Computed values

crystal & system & functional & remark & lowest-energy charge state over the entire In0.5Ga0.5As bandgap [e] \\
\hline
As dangling bond (backed by two Ga and one In) with S in place of the As near the interface of Al2O3 on In0.5Ga0.5As(110) & 0.6 Å into the In0.5Ga0.5As from interface 1, the upper (110) face of In0.5Ga0.5As against Al2O3 & HISS & one site in one model; shallow levels aren't counted & 0.00 \\